At the LDA level, TaW$_2$Mo$_8$ (C2/m, No. 12) (remark: doubtful: it includes the strain energy of another functional's geometry) shows a formation energy of 0.0 eV/atom.

At the r²SCAN level, AuCu2Zn (I-4m2) shows a formation energy of -0.1 eV/atom.

At the PET-MAD-S 1.6+D3(BJ) (machine-learned potential) level, Zn$_2$Si$_2$PSb$_3$ (C2, No. 5) shows a formation energy of -0.1 eV/atom.

At the MACE-MPA-0 (machine-learned potential) level, HfNbCSn (P6$_3$mc, No. 186) shows a formation energy of -0.6 eV/atom.